Calculated properties

| Formula | Symmetry | System | Functional | Remark | Distance from the Mg atom to its nearest neighbour, F (charge 0) [Å] |
|---|---|---|---|---|---|
| α-aluminum fluoride | R$\bar{3}$c | $\mathrm{Mg_{i}}$ | HSE06 hybrid DFT | the guest may have taken a host atom's site | 1.87 |